Computed values

Task: estimate the r²SCAN result for grain-boundary diffusion of N along the (11-23)[1-100] symmetric tilt boundary of hcp Ru (remark: this method missed its lab check).
Answer: N interstitial migration barrier along [1-100] 0.81 eV and N interstitial migration barrier along [11-2-2] 0.94 eV

Task: estimate the r²SCAN result for grain-boundary diffusion of N in the fcc Cu Σ5 (001) twist boundary (remark: this method missed its lab check; may depend on the cell's width).
Answer: N interstitial migration barrier along [310] 0.48 eV and N interstitial migration barrier along [-130] 0.49 eV

Task: estimate the r²SCAN result for N diffusion along the coincidence interface of Rh(111) with Ta-terminated WC-type TaN(0001) (matched at 16:13 surface cells, rotated by 13.9°, TaN strained by 1.5% and 1.5%) (remark: this method missed its lab check; an idealized interface).
Answer: N interstitial migration barrier along [-101] 2.13 eV and N interstitial migration barrier along [1-21] 2.13 eV

Q: What does r²SCAN give for N diffusion in bulk W (remark: this method missed its lab check)?
A: The E_mig (interstitial N) is 0.82 eV.

Task: estimate the GGA-PBEsol result for N diffusion along the coincidence interface of W(001) with TiN(001) (lattices matched 8:9 by surface cells, in-plane rotation 45°, TiN lattice strained to fit by -0.2% and -0.2%) (remark: the same calculation in r2SCAN missed its lab check; an idealized interface).
Answer: N interstitial migration barrier along [010] 2.37 eV and N interstitial migration barrier along [-100] 2.37 eV

Task: estimate the r²SCAN result for N diffusion along the coincidence interface of Ru(0001) with N-terminated wurtzite AlN(000-1) (lattices matched 4:3 by surface cells, in-plane rotation 30°, AlN lattice strained to fit by 0.5% and 0.5%) (remark: this method missed its lab check; an idealized interface).
Answer: N interstitial migration barrier along [2-1-10] 1.13 eV and N interstitial migration barrier along [01-10] 1.13 eV